Calculated properties

DFT (r2SCAN) predicts that rhombohedral Cu-Ga compound Cu6Ga (#148) has an unscreened plasma frequency of 8.00 eV, an rms band velocity at the Fermi level of 9.75 ×10⁵ m/s, a ρ0 × λ of 7.84 ×10⁻¹⁶ Ω m², an ωp,min of 7.95 eV, a Drude plasma energy (maximum over directions) of 8.08 eV and a ρ0λ along the best axis of 7.24 ×10⁻¹⁶ Ω m².
r²SCAN+rVV10 predicts that monoclinic Ba3I2S4 (#15) has an electron band mass of 1.30 m_0.
r²SCAN+rVV10 gives tetragonal lithium indium tin selenide LiInSnSe4 (#82) an average QTAIM charge of Li of 0.88 e, an average QTAIM charge of In of 1.13 e, an average QTAIM charge of Sn of 1.28 e and an average QTAIM charge of Se of -0.82 e.
DFT (r2SCAN) predicts that hexagonal Sr-Pd-Zn compound SrPdZn (#187) has an electric field gradient Vzz at Sr of -3.19 ×10²¹ V/m², a η of the EFG at Sr of 0.00, a magnitude of e²qQ/h at the Sr site of 23.5 MHz, a frequency of the uppermost Sr NQR line of 3.92 MHz, an electric field gradient Vzz at Pd of 4.41 ×10²¹ V/m² and a η of the EFG at Pd of 0.00.
DFT (r2SCAN) gives orthorhombic scandium cobalt silicide Sc2Co2Si (#71) a magnitude of e²qQ/h at the Co site of 5.06 MHz, a frequency of the uppermost Co NQR line of 0.991 MHz, an electric field gradient Vzz at Si of 3.63 ×10²¹ V/m² and a η of the EFG at Si of 0.90.
r²SCAN+rVV10 predicts that Tl4OBr2 (P21/m) has a Br 4p electron count per atom (filled states) of 5.3 and a barycentre of the filled part of the Br 4p band referenced to the valence band edge Ev of -1.91 eV.
DFT (r2SCAN) gives trigonal lithium barium scandium fluoride LiBaScF6 (#163) a shortest Sc–F bond length of 2.02 Å, a shortest Li–F bond length of 2.04 Å and a shortest Ba–F bond length of 2.62 Å.
DFT (r2SCAN) predicts that tetragonal calcium palladium arsenide Ca2Pd4As3 (#119) has a bandwidth of hyperbolic dispersion of 0.03 eV and an average imaginary part of the interband relative permittivity (800–2500 nm) of 23.
DFT (r2SCAN) gives orthorhombic erbium manganese silicide ErMnSi (#62) a maximum ρλ over the transport axes of 30.1 ×10⁻¹⁶ Ω m².
DFT (r2SCAN) gives orthorhombic Ti-Cu-Al compound Ti6CuAl5 (#65) (remark: metallic, and in good metals electrons carry most of the heat) a Pugh ratio (K/G) of 1.57, a longitudinal elastic wave velocity (vl) of 7.15 km/s, a shear-wave speed cs of 4.20 km/s, an average sound velocity of 4.66 km/s, a Debye temperature (ΘD) of 551 K and a κ_min of 1.4 W/(m·K).
DFT (r2SCAN) predicts that orthorhombic neodymium palladium germanide Nd2Pd3Ge5 (#72) has a maximum ρλ over the transport axes of 42.5 ×10⁻¹⁶ Ω m².
DFT (r2SCAN) gives orthorhombic yttrium zirconium ruthenium boride YZrRu6B4 (#47) a maximum ρλ over the transport axes of 15.9 ×10⁻¹⁶ Ω m² and a current spin polarisation P of 2 %.